First-principles data

crystal  space group  system  method  result
rhombohedral Ni3C  -  palladium on the nickel site (Pd_{Ni}), substituted fraction x = 1/24  mTASK  electronic density of states near the Fermi level (within about 0.4 eV) 0.528 states/eV per atom
Cd2Sn2PSb3  C2  Bi substituting for Cd, 12.5% Bi  hybrid DFT (HSE06)  calculated energy gap between occupied and unoccupied states 0.000 eV
Co3PtAl4  P4/mmm, no. 123  nickel on the cobalt site (Ni_{Co}) (site 3 of 3), substituted fraction x = 1/12  DFT (r2SCAN)  lattice parameter a 3.976 Å; unit-cell parameter c 6.130 Å; average nearest-neighbor distance at the 8-coordinate dopant site 2.468 Å; per-atom volume change ΔV/V0 0.266 %
antiperovskite Sc3InN  Pm-3m, no. 221  lutetium on the indium site (Lu_{In}), with 14.3% lutetium  DFT-PBEsol  electronic density of states near the Fermi level (within about 0.4 eV) 0.659 states/eV per atom
SrCaSe3S  Aem2, no. 39  -  GLLB-SC  reciprocal of the direction-averaged inverse hole effective mass 0.519 m_e
CoNiCu2(11-20) slab  P3m1, no. 156  film thickness 5.0 Å  hybrid DFT (HSE06)  calculated band gap 0.00 eV
Sc6Fe3Zn3B2C  C2/m  -  GAM  electronic density of states near the Fermi level (within about 0.4 eV) 0.786 states/eV per atom; spin polarization near the Fermi level -32.48 %; max. atomic spin moment ms 1.803 Bohr magnetons
Tl2Cu2HfS4(010) slab  C2/m, no. 12  film thickness 7.4 Å  PET-MAD-S 1.6 (machine-learned potential)  surface energy per unit area 0.46 J m⁻²